Calculated properties

When SrZn13 (space group Fm-3c) is calculated with DFT (r2SCAN), the Sr 4d projected DOS at the Fermi level (states/eV per Sr atom) is 0.44 and the Zn 3d projected DOS at the Fermi level (states/eV per Zn atom) is 0.004.

When Pd3MnAs2 (space group P-1, no. 2) is calculated with DFT (r2SCAN), the Mn 3d orbital occupancy per atom is 5.6, the occupied Mn 3d band center relative to the Fermi level is -3.13 eV, the Pd 4d orbital occupancy per atom is 9.2, the occupied Pd 4d band center relative to the Fermi level is -3.18 eV, the As 4s orbital occupancy per atom is 1.7 and the occupied As 4s band center relative to the Fermi level is -11.50 eV.

We ran r²SCAN + SOC on BiAg2Cl5 (space group C2/c, no. 15) and found that its valence-band spin splitting is 0.00 meV, its coefficient α of the SOC-induced valence-band spin splitting is 0.00 eV Å, its CB spin splitting is 0.00 meV and its CB spin-splitting coefficient α is 0.00 eV Å.

When Pd12Fe6N (space group R-3m, no. 166) is calculated with DFT (r2SCAN), the Js is 1.07 T and the Fermi-level spin polarization is -52 %.